ZrSrSe2S (Pnma), gap: HSE06, wavelength: 589, thickness: 500
functional: r²SCAN+rVV10 with independent particles and HSE06's gap, where absorption reaches 1 per μm
optical absorption edge taken at α = 1 μm⁻¹: 1.94 eV

CuCa2O2Br2 (I4/mmm)
functional: r²SCAN
E_f: -2.17 eV atom⁻¹